Si vacancy near the HfO2/Si(001) interface, 4.6 Å into the Si from interface 2, the lower (001) face of Si against HfO2, at a site bonded to 4 Si by HSE06 (remark: one site in one model; the defect moves or rebonds away from this site; this method missed its lab check) => isotropic 29Si hyperfine parameter at the most spin-polarized atom in charge state -1 -277.7 MHz
O vacancy close to the o-HfO2(100)/a-SiO2 heterointerface, 5.9 Å from interface 2 in a-SiO2, coordinated by 2 Si by HSE06 (remark: one site in one model; this method missed its lab check) => isotropic 29Si hyperfine parameter at the most spin-polarized atom in charge state +1 -268.3 MHz
Si monovacancy in the vicinity of the Si0.75Ge0.25(001)/SiO2 interface with Si0.75Ge0.25 biaxially strained to the Si lattice parameter, d_int = 5.0 Å in Si0.75Ge0.25 (interface #1), 1NN shell: 1 Ge, 3 Si by HSE06 (remark: one site in one model; this method missed its lab check) => isotropic 29Si hyperfine parameter at the most spin-polarized atom in charge state -1 -280.2 MHz
Si vacancy near the Si2N2O/Si(001) interface, 2.1 Å into the Si from interface 2, at a site bonded to 4 Si by HSE06 (remark: one site in one model; this method missed its lab check) => isotropic 29Si hyperfine parameter at the most spin-polarized atom in charge state -1 -529.7 MHz
Si vacancy near the Si4O5N2/Si(001) interface, 3.3 Å into the Si from interface 2, at a site bonded to 4 Si by HSE06 (remark: one site in one model; the carrier is trapped on other atoms nearby; its rebonding leaves an atom further out short of a bond; a broken-symmetry spin state; this method missed its lab check) => isotropic 29Si hyperfine parameter at the most spin-polarized atom in charge state -1 -531.1 MHz
oxygen vacancy close to the interface between amorphous SiO2 and (-201) β-Ga2O3, 1.3 Å from interface 2 in a-SiO2, coordinated by 2 Si by HSE06 (remark: one site in one model; this method missed its lab check) => isotropic 29Si hyperfine parameter at the most spin-polarized atom in charge state +1 -1230.8 MHz
V_Si near the interface of HfO2/SiO2 on Si(110), SiO2/Si(110) interface 1 at the upper face of the Si, 4.4 Å deep in Si, site with Si coordination number 4 by HSE06 (remark: one site in one model; this method missed its lab check) => isotropic 29Si hyperfine parameter at the most spin-polarized atom in charge state -1 -308.6 MHz
vacant O site near the interface of (001)-oriented monoclinic ZrO2 on amorphous SiO2, 6.2 Å from interface 2 in a-SiO2, coordinated by 2 Si by HSE06 (remark: one site in one model; this method missed its lab check) => isotropic 29Si hyperfine parameter at the most spin-polarized atom in charge state +1 -1147.6 MHz